Within binary-encounter-Bethe (BEB) theory on G0W0 levels//ωB97X-D3(BJ), gaseous Cu(NEt2) (name: (diethylamido)copper) (remark: not checked against measurements) is found to have a total ionisation cross section σ_ion for 8 eV electrons of 0.212 Å², a total ionisation cross section σ_ion for 10 eV electrons of 0.685 Å², a total ionisation cross section σ_ion for 12 eV electrons of 1.44 Å², a total ionisation cross section σ_ion for 15 eV electrons of 3.45 Å², a total ionisation cross section σ_ion for 20 eV electrons of 7.41 Å² and a total ionisation cross section σ_ion for 30 eV electrons of 13.1 Å².
Hf0.5Zr0.5O2:Ba (Pca2₁, 3.12% cation-site substitution, 1.56% of O sites vacant for charge balance) (on a (111) polar-phase template at -3% epitaxial strain, in its own energetically favored orientation, one Zr16Hf15BaO63 quasirandom configuration) was studied in PBEsol (remark: not checked against measurements), where its shortest pseudocubic lattice parameter equals 4.988 angstrom, its median of the three pseudocubic lattice parameters equals 5.030 angstrom and its largest of the three pseudocubic cell lengths equals 5.193 angstrom.
Within ωB97M-V/SMD//B3LYP-D4, the H3PO4-mediated splitting of the In–O bond in the In(OH)2(H2O)-OSi(OH)3 cluster model of indium silicate in aqueous media (plus 3 explicit H2O, etchant conc. 1 M, route beginning with attachment of the incoming group to the metal) (remark: this method missed its lab check; the metal has fewer neighbors than in many solids, so may react far more easily than its film; the metal may hold too few waters; ωB97M-V's barriers on metals are below measured ones; forms with a further bridge, which can be much lower, were left out) is found to have a gas-phase electronic contribution to ΔG‡ at 25 °C of 54.9 kJ/mol, a continuum solvation component of the Gibbs free energy barrier at 25 °C of -1.1 kJ/mol, a ΔZPE‡ at 25 °C of -7.3 kJ/mol, a thermal enthalpy correction to ΔG‡ (excluding ZPE) at 25 °C of 1.3 kJ/mol and an entropic component of the activation free energy (−TΔS, 25 °C) of -2.5 kJ/mol.
The band of the bend of NH bonded to three Al (the highest in wavenumber of 4 such; one mode per cell) at the reacting site after the step N-H* + HfCl4 → N-HfCl3* + HCl on NH2/H-terminated AlN(10-10) (one NH2 on each surface Al, one H on each surface N) (0.9 nm² supercell) was studied in PBEsol (remark: not checked against measurements; the product may have lower forms; rough, from few k-points), where its absolute IR intensity A per cell (E ∥ surface, both directions summed) equals 120 km/mol.
Within G₀W₀@r2SCAN + r2SCAN relaxation energies, Si_i in zinc-blende ZnS (remark: a lower state may be missing; the guest may have taken a host atom's site; the host's gap may be too narrow; not converged with the cell's size; not checked against measurements) is found to have a trap level Et − Ev (+2/0) of 2.11 eV.
Within rev-vdW-DF2//r2SCAN+rVV10, the reaction Hf(CF3COO)2* + 2 Cl* → Hf vacancy + HfCl2(CF3COO)2(g) at a top Hf atom (originally bonded to 4 O and 3 Cl) on chlorinated (-111)-oriented slab of monoclinic HfO2 with 9.2 × 10¹⁴ chlorine atoms per cm² (surface unit cell of 1.31 nm²) (remark: not checked against measurements; includes the strain of a crowded layer; may include a rearrangement of the surface) is found to have an E_des(etch product) of 2.46 eV.
Within HSE06-D3//r2SCAN+rVV10, NH2 on alpha-cristobalite SiO2(101) bearing 4.9 surface OCH3 groups per nm² (coverage 0.61 per nm², reacted: split into CH4N (with CH3 from the surface, unbound) and H (on O), 1 N-H bond opened) (remark: not checked against measurements; other products may be lower) is found to have a reactive adsorption energy E_ads vs. gas-phase adsorbate (more negative = stronger binding) of -1.07 eV.
Within PBEsol on HSE06 geometries, the Sc_Si-Si_C complex in 4H-carborundum (4H polytype, q = 0, S = 1/2, C(k)–Si(k) pair, ≈C_3v) is found to have a sum of C atomic spin populations of 0.30 electrons, a sum of Sc atomic spin populations of 0.15 electrons and a sum of Si atomic spin populations of 0.55 electrons.
a bilayer of HfSSe (S-Hf-Se from the bottom) on HfSSe (Se-Hf-S from the bottom) in AcB CaB stacking (stacking sequence read from the bottom up, capital letters denote anions) was studied in HSE06-D3(BJ) on r2SCAN+rVV10 geometries (remark: not checked against measurements), where its change in electrostatic potential from the bottom vacuum to the top vacuum equals -6.6 mV.
The ligand transfer F* + TiCl4 → Cl* + TiFCl3, which hands Cl to a top Zr atom (originally bonded to 5 F and 3 O; already with 1 Cl in place of as many F) on fluorinated m-ZrO2(-111), F areal density 18.0 × 10¹⁴ cm⁻² (surface unit cell of 1.33 nm²) was studied in HSE06-D3(BJ)//r2SCAN+rVV10 (remark: r2SCAN+rVV10 missed its lab check on barriers; a more strongly bound state lies off this path; the ligand ends on another atom; the saddle may be that of another motion; the starting surface has a lower form; the surface is metastable, as it has a lower form), where its overall barrier including desorption (largest rise from any state to a later one) equals 0.65 eV.
Li migration by the interstitial mechanism in HfB2 (space group P6/mmm) was studied in r2SCAN (remark: not checked against measurements), where its migration barrier within the (001) plane equals 0.83 eV and its activation energy for migration in three dimensions equals 1.81 eV.
The band of the antisymmetric deformation of CH3 bonded to Zn (2 modes per cell) at the reacting site after the step Zn(CH3)2(g) + H* → ZnCH3* + CH4(g) (at a surface P atom; with one H on each dimer) on H-terminated In0.5Ga0.5P(001) with 2×2 periodicity (1.3 nm² supercell) was studied in PBEsol (remark: the product may have lower forms), where its harmonic freq. (intensity-weighted avg.) equals 1371 cm⁻¹.
Within HSE06 ΔSCF on r2SCAN+rVV10 geometries, a C atom (in C5HF6O2; bonded to 3 F and C; one of 2 alike) of reacted hexafluoroacetylacetone (enol) (split into C5HF6O2 (on Cu) and H (on O)) on bare Cu2O (111) substrate (areal coverage of 0.81 per square nanometer) (remark: not checked against measurements; another termination may be more stable; the surface is metastable, as it has a lower form; includes a rearrangement of the slab; other products may be lower; less sure, as electrons probably drifted into a level that the hole pulls down) is found to have a C 1s core-level shift relative to C bonded to 3 F and C in gas-phase Hhfac, averaged over 2 such atoms of -1.44 eV.
Within LAK ΔSCF on r2SCAN geometries, a metal with a share of the trapped electrons at an O vacancy holding one H (charge -1; with two electrons trapped on metals) in amorphous multicomponent oxide with In, Ga and Zn cations in a mole ratio of 1:3:6 (remark: not checked against measurements; a learned potential made the glass; most sites may ionize in a larger cell; some sites include a lasting rearrangement of the glass; most sites are probably less stable than at charge +1) is found to have a 1-sigma scatter of the Zn 2p core-electron binding energy shift (ΔCEBE) across 21 sites where the atom concerned is zinc of 0.29 eV.
the sublimation Cd2(C12H28NP2Se2)2(Me)2(s) → Cd2(C12H28NP2Se2)2(Me)2(g) (C12H28NP2Se2 has SMILES CC(C)P(=[Se])(N=P([Se-])(C(C)C)C(C)C)C(C)C) (molecular crystal, SG P-1, 1 f.u./primitive cell) was studied in r2SCAN-D4//rev-vdW-DF2 (remark: the same calculation in rev-vdW-DF2 missed its lab check on differences between like compounds), where its electronic sublimation energy (no vibrational corrections) equals 215.0 kJ/mol, its heat of sublimation at 298 K equals 212.0 kJ/mol and its dispersion component (D4) of the static energy of sublimation equals 144.4 kJ/mol.
An O atom (bonded to 1 Si at 1.61 Å and 1 Hf at 2.00 Å with an angle of 130°; 4.9 Å from the defect's centre; 0.8 Å into the amorphous SiO2 from the interface) at an O vacancy with added 2 H (charge +2; 0.1 Å into the monoclinic HfO2 from the interface) in a stack of monoclinic HfO2(001) film on an amorphous SiO2 substrate was studied in HSE06 ΔSCF (remark: atoms' shifts narrowly missed their lab check; one small model of the interface; includes this model's interface dipole), where its O 1s core-level shift relative to the mean binding energy inside the defect-free monoclinic HfO2 equals 0.62 eV.
a near-interface hydrogen interstitial in a-HfO2/ML-WS2 (at a depth of 0.4 Å inside the single-layer WS2 measured from interface 1, with 1 O bond(s) in the +1 charge state and 1 Hf bond(s) in the -1 charge state) was studied in TASK (remark: one site in one model; its depth differs with its charge; the same calculation in HSE06 missed its lab check), where its spacing of the (q/q−1) and (q+1/q) charge transition levels, U_eff = ε(q/q−1) − ε(q+1/q), at q = 0 equals -3.32 eV.
Within LAK on r2SCAN geometries, strontium-doped P6₃mc ZnO with 1.39% substitution on the zinc sublattice (5.9×10²⁰ dopant atoms/cm³) (neutral dopants in a periodic supercell, undoped r2SCAN lattice parameters, without SOC) (remark: not checked against measurements) is found to have a scattering potential of the dopant for conduction electrons (product of cell volume and r.m.s. matrix element, wave vector change 0.40 Å⁻¹, 0.54 eV from the band edge) of 59 eV Å³.
(Ba, W) co-doped monoclinic Hf0.5Zr0.5O2 (P21/c) with 3.12% Ba and 3.12% W on the cation sites (cell and ions relaxed to zero stress, single Hf15Zr15BaWO64 SQS cell) was studied in LDA (remark: not checked against measurements), where its shortest pseudocubic lattice parameter equals 5.082 angstrom, its median of the three pseudocubic lattice parameters equals 5.183 angstrom and its largest of the three pseudocubic cell lengths equals 5.212 angstrom.
Randomly distributed substitutional P on Al sites in scandium trialuminide (Al3Sc) (space group Pm-3m, cubic) (8% of Al sites, equivalent to 5.8 per 100 total lattice sites) was studied in LDA on PBEsol geometries, where its electronic density of states at the Fermi energy, N(EF) equals 0.37 states/(eV atom).
Within r2SCAN, an O atom (bonded to 3 In and 1 Ga; 3.77 Å from the defect) at an O vacancy holding one H (charge +1; as H on metal; the missing O was bonded to 2 In and 2 Ga; nearest metals Ga at 1.6 Å, In at 2.2 Å, In at 2.3 Å, Ga at 2.6 Å and Ga at 3.6 Å) in amorphous ternary oxide containing indium and gallium in a mole ratio of 1 to 1 (remark: such values missed their lab check; a learned potential made the glass) is found to have a nuclear quadrupole coupling constant C_Q of ¹⁷O of -3.49 MHz and an EFG asymmetry parameter η of 0.46.
Within rev-vdW-DF2, the reaction WO2Cl2(g) + 2 H2(g) + 2/3 NH3(g) → W(s) + 1/3 N2(g) + 2 HCl(g) + 2 H2O(g) (remark: this method missed its lab check, putting depositions too far uphill) is found to have a reaction energy from total electronic energies of 1.35 eV, a reaction free energy at 200 °C with each gas at 1 bar of 1.00 eV, a reaction free energy at 300 °C with each gas at 1 bar of 0.89 eV and a reaction free energy at 400 °C with each gas at 1 bar of 0.79 eV.
nitrogen substituting for oxygen together with added hydrogen near the amorphous Al2O3/amorphous InGaZn4O7 interface (6.4 Å into the a-InGaZn4O7 from interface 1) was studied in r2SCAN (remark: one site in one model; a nearby site is lower; a lower state of another sort isn't counted; includes a wider rearrangement of the stack; not checked against measurements), where its energy released on binding a free H atom, with the defect in charge state +5 both before and after equals 3.77 eV.
Cu_Al in AlInP2 (space group P-4m2, tetragonal) was studied in r2SCAN, where its r_min(Cu–P), charge state q = +1 equals 2.30 angstrom, its magnitude of the Cu displacement from its lattice site for defect charge +1 equals 0.02 angstrom, its r_min(Cu–P), charge state q = 0 equals 2.29 angstrom, its magnitude of the Cu displacement from its lattice site for defect charge 0 equals 0.08 angstrom, its r_min(Cu–P), charge state q = -1 equals 2.32 angstrom and its magnitude of the Cu displacement from its lattice site for defect charge -1 equals 0.01 angstrom.
Within r2SCAN with half a core hole, an O atom (neighbours Ga at 1.82 Å (which has 4 O), In at 2.13 Å (5 O), In at 2.15 Å (6 O)) in amorphous ternary oxide containing indium and gallium in a mole ratio of 1 to 2 (non-defective cell, melt-quench realization 2, spectrum broadened by 1 eV, photon energies calibrated using the experimental ZnO peak) (remark: not checked against measurements; a learned potential made the glass) is found to have an O K-edge σ_abs at peak 1 of 2 of 1.22 Mb and an oxygen K-edge photoabsorption cross section at peak 2 of 2 of 1.09 Mb.
Within r2SCAN, cation-anion co-doped m-ZrO2 (P21/c), Al on 3.12% of cation sites, H on 1.56% of anion sites (cell and ions relaxed to zero stress, single Zr31AlO63H SQS cell) (remark: not checked against measurements) is found to have a mean optical dielectric constant of 4.80.
Within LC-ωPBE-D3(BJ)/SMD//B3LYP-D4, cleavage of Ti-O in Ti(OH)3-OTi(OH)3 by HOOC-COOH in water, Ti(OH)3-OTi(OH)3 being a cluster model of TiO2 (plus 3 explicit H2O, etchant conc. 1 M, route beginning with attachment of the incoming group to the metal) (remark: this method missed its lab check; no saddle was found, so a constrained structure stands in for it; includes the metal's uptake of water; the metal may hold too few waters; forms with a further bridge, which can be much lower, were left out) is found to have a Gibbs free energy of TS2 (Ti–O bond formation) relative to the separated reactants at 25 °C of -6.9 kJ/mol.
an O vacancy with one H inside, in amorphous InMgO (cation ratio In:Mg = 5:1) was studied in HSE06 (remark: a learned potential made the glass; not checked against measurements; the RPA puts such levels lower in energy; only 6 of 12 sites gave a value; leaves out sites that trap nothing; some of its traps are shallow in r2SCAN, and may ionise in a larger cell), where its site-to-site standard deviation of the +1/-1 thermodynamic transition level equals 0.34 eV and its σ of ε(+1/-1) over sites, after any downhill hop at each charge equals 0.39 eV.
Within LAK with a full core hole on r2SCAN geometries, an O atom (neighbours Zn at 1.88 Å (which has 4 O), Zn at 1.91 Å (4 O), Zn at 1.95 Å (5 O); 2.32 Å from the defect) at an O vacancy (charge 0; the missing O was bonded to 2 Ga and 2 Zn; nearest metals Ga at 1.4 Å, Ga at 1.6 Å, Zn at 2.1 Å, Zn at 2.6 Å and Ga at 3.4 Å) in amorphous ternary oxide containing gallium and zinc in a mole ratio of 2 to 1 (remark: such values missed their lab check; a learned potential made the glass) is found to have an O K-edge XAS onset shift vs. the same atom in the defect-free structure of -0.79 eV and a change in oxygen K-edge X-ray absorption centroid energy from that of the same atom without the defect of -0.07 eV.
Within r2SCAN, a Zn atom (bonded to 3 O and 1 H; to 4 O without the defect; 1.82 Å from the defect) at an O vacancy holding one H (charge -1; as H on metal; the missing O was bonded to 1 In and 3 Zn; nearest metals Zn at 1.8 Å, Zn at 2.0 Å, Zn at 2.2 Å, In at 2.7 Å and Zn at 3.0 Å) in amorphous ternary oxide containing indium and zinc in a mole ratio of 1 to 5 (remark: such values missed their lab check; a learned potential made the glass; it may ionize in a larger cell; metals trap two of the electrons, and in HSE06 such forms are almost never as stable as charge +1; includes a lasting rearrangement of the glass) is found to have a ⁶⁷Zn NMR quadrupolar coupling parameter C_Q of 24.4 MHz and an EFG asymmetry parameter η of 0.13.
a bilayer of H-MoSTe (Te-Mo-S from the bottom) on H-MoSTe (S-Mo-Te from the bottom) in AbA CbC stacking (stacking sequence read from the bottom up, capital letters denote anions) was studied in r2SCAN+rVV10 (remark: not checked against measurements), where its valence band edge Ev at the zone centre relative to the vacuum above the top surface equals -6.070 eV, its proportion of the valence-band-edge state localised in layer 1 from the bottom equals 50 %, its proportion of the valence-band-edge state localised in layer 2 from the bottom equals 50 %, its CBM at 0.59 of Γ→K vs. vacuum (top surface) equals -5.005 eV, its layer 1 contribution to the CBM (layers counted from the bottom) equals 50 % and its layer 2 contribution to the CBM (layers counted from the bottom) equals 50 %.
Within r2SCAN+rVV10, Ge(111) terminated with 1 ML H (one per top Ge atom) and carrying an extra 9.6 H/nm² (surface unit cell of 1.25 nm²) (remark: a rebuilt layer, which a real surface needn't reach; from a provisional projection) is found to have an ICOHP(H-Ge), mean for added H bonded to 1 Ge of -6.02 eV and an ICOBI bond index of the H–Ge bonds, averaged over added H with Ge coordination number 1 of 0.95.